Computed values

r2SCAN on a learned potential's paths gives vacancy-mediated copper self-diffusion in wurtz-stannite MgCu₂SiSe₄ (ion charge: 1, path: the easiest that leads in all three directions) a migration barrier E_m for 3D percolation of 1.03 eV.
r2SCAN gives the (101) orthorhombic ReCsO₄ surface (terminated by O over Cs) an occupied surface-state energy relative to the VBM of 0.30 eV and an azimuthally averaged tensile surface stress of 0.0 N/m.
r2SCAN with HSE06 band edges gives Er on Ba's site in BaZnPF (P4/nmm) (remark: further charges may be stable; 4f levels left out) a (1+/0) level relative to the valence band maximum of 1.21 eV and a (1+/0) level's depth below the conduction band minimum of 0.01 eV.
r2SCAN with HSE06 band edges predicts that a vacant oxygen site in InBa₂O₃F (P4/nmm, #129) (Wyckoff 4f, x = 0.75, y = 0.25, z = 0.26) (remark: further charges may be stable) has a number of singly occupied orbitals in the +2 charge state of 0.00, a number of singly occupied orbitals in the +1 charge state of 1 and a number of singly occupied orbitals in the 0 charge state of 0.00.